O vacancy near the interface of amorphous HfO2 on single-layer WS2, at a depth of 3.0 Å in amorphous HfO2 from interface 2, 4-fold coordinated by Hf | HISS (remark: one site in one model; one charge is only metastable; a nearby site is lower; a lower state of another sort isn't counted; a lower structure may be missing; the same calculation in HSE06 missed its lab check) | trap energy above the valence band of 1L WS2, +2/+1 transition 2.37 eV